DFT results

rev-vdW-DF2 on r²SCAN+rVV10 geometries predicts that single Y atom on suspended graphene with a hexavacancy (one C6 ring missing) whose 6 rim atoms are each saturated with one F (remark: the same calculation in r2SCAN+rVV10 missed its lab check) has a penetration transition-state energy vs. free atom of -2.02 eV and an energy change from an adatom on the pristine sheet to the transition state for crossing the sheet of -0.32 eV.

RPBE-D3(0) on r²SCAN+rVV10 geometries gives one Se atom on free-standing pristine monolayer 1H-WSe2 (remark: r2SCAN+rVV10 missed the one such barrier measured; bonds of the sheet break open; new bonds form within the sheet; the top is a crossing of two spin states, not a saddle; changing places with one of the sheet's atoms may be far easier; partly strain, at r2SCAN+rVV10's lattice constant) an energy of the membrane-crossing transition state relative to the separated atom and sheet of 4.42 eV.